Within r2SCAN, Si replacing C near the SiO2/4H-SiC interfaces on both polar faces (model 3) (0.5 Å into the 4H-SiC from interface 2, the C face, (000-1), of 4H-SiC against SiO2, at a site bonded to 4 Si, Fermi level at the VBM of 4H-SiC, against Si and graphite) (remark: one site in one model; includes a wider rearrangement of the stack; not converged with the cell's size; not checked against measurements) is found to have a defect formation energy in charge state +1 of 2.89 eV and a defect formation energy in charge state 0 of 3.22 eV. Within HSE06 on r2SCAN geometries, an O atom (bonded to 2 In and 2 Zn; 3.12 Å from the defect) at two interstitial H from a split H2 (charge 0; as one H on metal and a hydroxyl; the metals nearest to either H are Zn at 1.7 Å, Zn at 1.7 Å, Zn at 2.3 Å, Zn at 2.4 Å and Zn at 2.6 Å) in non-crystalline In-Zn oxide of metal composition In:Zn = 1:5 (remark: such values missed their lab check; a learned potential made the glass) is found to have an oxygen-17 quadrupolar coupling C_Q of 2.63 MHz. Within RPBE//rev-vdW-DF2, the reaction SiHCl3* → SiHCl2* + Cl* on Ru/Si-terminated CsCl-type RuSi(110) precovered with 6.2 CO per nm² (0.97 nm² cell) (remark: DFT didn't follow the whole path; the clean surface's value is doubtful) is found to have a ΔETS relative to the clean surface (gas-phase reference for both) of 1.09 eV. HCOOH adsorbed on Ru(0001) already carrying 2.9 CH2CHCH2 adsorbates per square nanometre (periodic surface cell of 1.02 square nanometres) was studied in RPBE//rev-vdW-DF2 (remark: the same calculation in rev-vdW-DF2 missed its lab check on clean surfaces), where its adsorption energy E_ads (negative = bound) equals 0.04 eV and its ΔE_ads relative to the clean surface (positive = weaker adsorption) equals 0.23 eV. Within rev-vdW-DF2, an ordered monolayer of the alcohol C10H5F17O (R-OH → RO* + H*, R = 1H,1H,2H,2H-perfluorodecyl, H* on a surface anion) on bare rutile TiO2(110) (surface density 3.49 molecules per nm², 2 in each cell) (remark: this kind of calculation missed its lab check; sensitive to the slab's thickness; such changes were mostly too negative; protons moved, so the layer isn't quite the equation's product) is found to have a coating-induced vacuum level shift without band bending of -0.18 eV. The reaction Y-O + H2 → Y-H + H-O of one molecule with one Y-O bond in glassy Y2O3 (for cleavage of one 2.32 Å bond selected for a low transition-state energy, where the attacked Y has 6 O neighbors and the departing O has 3 Y neighbors, with angles of 96° and 131° to the bond at that O) was studied in rev-vdW-DF2 on r2SCAN+rVV10 geometries (remark: not checked against measurements; a learned potential made the glass; other bonds change too; the search is unsure in glasses with a metal), where its relative energy ΔE of the reactant complex (free gas + empty glass = 0) equals 0.22 eV. Within r2SCAN+rVV10, the etch step O2(g) → O (on 1 Mo and 1 S) + O (on 3 Mo) (O2 breaking its O-O bond) on monolayer MoS2, with one top S in 16 missing (1.40 nm² cell) is found to have a change Δp in the outward component of the cell's electric dipole moment from the starting surface to the activated complex of -0.05 e Å and a shift in the cell's outward dipole moment in the adsorbed-product state, referenced to the surface before the step of -0.06 e Å. Within r2SCAN+rVV10, the reaction Ga-O + NH3 → Ga-NH2 + H-O of one molecule with one Ga-O bond in glassy InGaZnO4 (at one 2 Å bond picked for a low transition state, with the attacked Ga bonded to 5 O, and the leaving O to 2 Ga and 2 In at angles of 93°, 100° and 121° to the bond, before the molecule comes) (remark: a learned potential made the glass) is found to have a Bader charge on the attacked Ga atom of 1.94 e and a Bader charge q(O) of the leaving atom of -1.31 e. Within binary-encounter-Bethe (BEB) theory on G0W0 levels//ωB97X-D3(BJ), gaseous HfEtCl3 (name: trichloro(ethyl)hafnium) (remark: not checked against measurements) is found to have a Maxwellian-averaged ionization rate coefficient at an electron temperature of 2 eV of 3.6e-16 m³/s, a Maxwellian-averaged ionization rate coefficient at an electron temperature of 3 eV of 3.6e-15 m³/s, a Maxwellian-averaged ionization rate coefficient at an electron temperature of 5 eV of 2.6e-14 m³/s and a Maxwellian-averaged ionization rate coefficient at an electron temperature of 10 eV of 1.4e-13 m³/s. Within PBEsol, polar orthorhombic (Pca21) HfO2 with Al on 6.25% of the cation sites and Mo on 3.12% of the cation sites (0 GPa, Hf29Al2MoO64 quasirandom supercell, single configuration) (remark: not checked against measurements) is found to have an average high-frequency dielectric constant ε∞ of 5.22. An O atom (bonded to 1 In and 3 Ga; 2.41 Å from the defect) at interstitial H (charge -1; as a hydroxyl; nearest metals Ga at 2.5 Å, In at 2.7 Å, Ga at 2.7 Å, Ga at 2.9 Å and Ga at 2.9 Å) in non-crystalline In-Ga oxide of metal composition In:Ga = 1:5 was studied in LAK on r2SCAN geometries (remark: such values missed their lab check; a learned potential made the glass; metals trap two of the electrons, and in HSE06 such forms are almost never as stable as charge +1; the sign means little, as η is near 1), where its oxygen-17 quadrupolar coupling C_Q equals 2.12 MHz. Phosphorus trapped by the titanium vacancy in Al3Ti (I4/mmm, no. 139) was studied in r2SCAN+rVV10 on rescaled r2SCAN geometries (remark: not checked against measurements), where its base-10 logarithm of the number of vacancies per host atom needed to bind half of the phosphorus atoms at 100 °C equals -32.2, its base-10 logarithm of the number of vacancies per host atom needed to bind half of the phosphorus atoms at 400 °C equals -18.5 and its base-10 logarithm of the number of vacancies per host atom needed to bind half of the phosphorus atoms at 800 °C equals -12.1. Within HSE06, Y on La's site next to interstitial H in hexagonal La2O3 (P-3m1) (charge 0, spin 1/2, about Cs symmetry, nucleus: O with 4 La at 2.36 to 2.44 Å and 1 H at 2.45 Å, 2.45 Å from the atom with the most spin, mean of 2 alike) (remark: this charge is never the stable one) is found to have an a_iso(¹⁷O) of -12.1 MHz, a ¹⁷O dipolar hyperfine coupling T (A∥ = a_iso + 2T) of -10.3 MHz, a ¹⁷O quadrupolar coupling constant CQ of -0.48 MHz, an asymmetry of the EFG tensor of 0.70, a ∫(ρ↑ − ρ↓) dV over the atom's Voronoi cell of 0.057 electrons and a local s-channel spin population (PAW-sphere projection) of 0.002 electrons. Within DD-r2SCAN, nitrogen at the oxygen position in monoclinic ZrO2 (P2_1/c, no. 14) (O site, CN = 3 (Zr), d_avg = 2.09 Å, M = 0 μB (q = +3), 1 μB (q = +2), metastable at q = +2) (remark: one charge is never the lowest (negative U); the spin is unsure; a lower electronic state was found; the carrier changes its orbital on the way; one vibration describes it poorly; the host also self-traps holes; such barriers missed their lab check, and real ones can be far lower) is found to have a classical activation energy for hole capture at charge +2, from the CC diagram of 0.01 eV and a Marcus barrier height for hole trapping at the defect with charge +2 of 0.10 eV. V_O defect in the interface region of Al2O3 on Al0.25Ga0.75N(0001) (z = 0.8 Å into the a-Al2O3 from interface 1, Al0.25Ga0.75N Ga face (0001) against amorphous Al2O3, coordinated by 2 Al and 1 Ga) was studied in HSE06 (remark: one site in one model), where its shortest distance between Al atoms on opposite sides of the vacancy, charge state 0 equals 2.71 Å. Rhenium at the boron position in zinc-blende BP (F-43m, no. 216) was studied in HSE06 (remark: a charge may not be stable), where its max. stable charge state q equals 1 e and its lowest thermodynamically stable charge state equals 0.00 e. the gas-phase dissociative ionization e⁻ + FeH(CO)3 → FeH(CO)2⁺ + CO + 2 e⁻ was studied in CCSD(T)//ωB97X-D3(BJ) (remark: not checked against measurements; some of this molecule's thresholds have a large triples correction; a ground state's spin is unsure; a structure keeps a stray imaginary mode), where its thermochemical threshold Eth(0 K) equals 9.12 eV. Within r2SCAN+rVV10//rev-vdW-DF2, the reaction hfac* + H2O* → Hhfac* + OH* on Rh(100) (Hhfac: hexafluoroacetylacetone (enol), hfac: hexafluoroacetylacetonate) (remark: not checked against measurements) is found to have a ΔEr (each adsorbed species calculated separately) of -0.38 eV. Within r2SCAN, F on N's site next to Mn on Ga's site in wurtzite GaN (P63mc) (net spin 4 μB at charge +2 and 5 μB at charge +1) (remark: this method missed its lab check) is found to have an E(+2/+1) - E_VBM of 0.55 eV and an E_CBM - E(+2/+1) of 1.82 eV. The recoil ejection of AlCl from the surface of α-Al2O3(0001) originally bare, then O → 2 Cl substitution at 2.9 per nm² (kick along the outward normal to the group fragment of 1 Al and 1 Cl as a whole with ligands that it shared with its neighbours, which has 3 Al-O and 1 Cl-Al bonds to the surface and whose Al lies 2.31 Å below the highest atom, 1.37 nm² cell at 0 K) was studied in r2SCAN molecular dynamics (remark: not checked against measurements; a weaker kick already tears the group apart; the threshold for a recoil of one of its atoms alone could be quite different), where its minimum recoil energy for ejection equals 21.9 eV and its ratio of the threshold recoil energy Tth to the fixed-atom removal energy E_rem equals 1.83. Within ωB97M-V/C-PCM//B3LYP-D4 with no outer waters, the equilibrium [MoO(OH)4]⁻ + HF ⇌ [MoOF(OH)3(H2O)]⁻ in aqueous solution (remark: not checked against measurements, and ωB97M-V/SMD's mean absolute error on binding constants is 9.3 log units) is found to have a base-10 logarithm of the equilibrium constant at 25 °C of 5.5. Within binary-encounter-Bethe (BEB) theory on G0W0 levels//ωB97X-D3(BJ), gaseous GeH2Ph (name: dihydrido(phenyl)germanium) (remark: this method missed its lab check) is found to have a maximum total electron-impact ionization cross section of 18.7 Å². Within a collision-limit estimate on PBE0-D3(BJ), the gas-phase reaction Sc(SiH3)3 → Sc(SiH3)2 + SiH3 (remark: not checked against measurements) is found to have an upper bound on log10(k∞/s⁻¹) at 200 °C of -5.2, an upper bound on log10(k∞/s⁻¹) at 300 °C of -1.1 and an upper bound on log10(k∞/s⁻¹) at 400 °C of 1.7. Within DD-r2SCAN, C on O's site next to a vacancy of O in monoclinic HfO2 (P21/c) (on the O site with 4 Hf neighbours at a mean 2.20 Å and the O site with 3 Hf neighbours at a mean 2.08 Å, net spin 0 μB at charge +2 and 1 μB at charge +1, in a metastable form at charge +1) (remark: it has rearranged away from the named sites; one charge is never the lowest (negative U); such values missed their lab check) is found to have a vertical optical emission energy, conduction band to defect, charge +2 before capture of 0.47 eV and a vertical photoionisation energy for electron release from charge state +1 of 3.11 eV. An ordered monolayer of the phosphonic acid C12H11O3P (R-PO(OH)2 → RPO3H* + H*, R = biphenyl-4-yl, H* on a surface anion) on bare rutile SnO2(110) (3.11 molecules per nm², 2 per cell) was studied in rev-vdW-DF2 (remark: sensitive to the slab's thickness; a proton has passed between the heads, so the equation gives their average form), where its average number of bonds anchoring the adsorbate to the surface equals 1.5 per molecule and its mean bonding distance between oxygen in the molecule and tin in the surface equals 2.10 Å. An In atom (bonded to 5 O at 2.00 to 2.36 Å) in amorphous In-Ga oxide (In:Ga = 1:2) (defect-free, quenched sample 6) was studied in LAK on r2SCAN geometries (remark: such values missed their lab check, which had only other elements; a learned potential made the glass), where its indium-115 quadrupolar coupling C_Q equals -298 MHz. Within LC-ωPBE-D3(BJ)/SMD//B3LYP-D4, the aqueous cleavage of the Si-O bond of SiH2(SiH3)-OH (a cluster model of silicon) by acid hydrolysis with H3O⁺ (extra explicit waters: 3, etchant: 1 M, mechanism: associative) (remark: this method missed its lab check; in ωB97M-V/SMD it lies below a neighboring minimum, so is no barrier from that side; probably too high, as the hydronium must stay beside the bond) is found to have a relative Gibbs energy of TS1 (Si-O bond forming and H transfer, 25 °C, separated reactants taken as zero) of 37.8 kJ/mol and a relative Gibbs energy of TS2 (Si-O cleavage and H transfer, 25 °C, separated reactants = 0) of 47.6 kJ/mol. An O atom (neighbours Zn at 2.02 Å (which has 4 O), In at 2.12 Å (5 O), In at 2.16 Å (5 O), Zn at 2.26 Å (4 O); 1.61 Å from the defect) at an O vacancy (charge +2; the missing O was bonded to 2 In and 2 Zn; nearest metals Zn at 2.1 Å, Zn at 2.2 Å, In at 2.3 Å, In at 2.8 Å and In at 3.3 Å) in non-crystalline In-Zn oxide of metal composition In:Zn = 1:1 was studied in LAK on r2SCAN geometries (remark: such values missed their lab check; a learned potential made the glass; the sign means little, as η is near 1), where its oxygen-17 quadrupolar coupling C_Q equals -2.85 MHz and its asymmetry ηQ of the quadrupole coupling tensor equals 0.79. the reaction MoHF5* → MoF5* + H* on Mo(110) was studied in rev-vdW-DF2 (remark: this method missed its lab check; the saddle is mainly another motion than the bond's breaking), where its energy barrier for the surface reaction from the adsorbed initial state equals 0.50 eV. polar orthorhombic (Pca21) Hf0.5Zr0.5O2 with N on 3.12% of the anion sites and F on 3.12% of the anion sites (stress-free, one quasi-random Hf16Zr16O60N2F2 cell) was studied in r2SCAN+rVV10 (remark: not checked against measurements), where its VRH bulk modulus equals 223 GPa and its G_VRH equals 113 GPa. Within r2SCAN with semicore states, an O atom (bonded to 4 Zn at 1.83 to 2.02 Å) in non-crystalline Ga-Zn oxide of metal composition Ga:Zn = 1:5 (melt-quench model no. 7, without defects) (remark: such values missed their lab check; a learned potential made the glass; the sign means little, as η is near 1) is found to have an oxygen-17 quadrupolar coupling C_Q of 1.63 MHz. V substituting for Ta in amorphous Ni50Ta50 (averaged over the different sites) was studied in PBEsol on r2SCAN geometries (remark: the same calculation in r2SCAN missed its lab check; a learned potential made the glass; only 2 sites gave a value; sites were chosen for an easy hop of the host's atom), where its ΔEa vs Ta self-diffusion, vacancy hop (barrier difference − binding) equals 0.59 eV.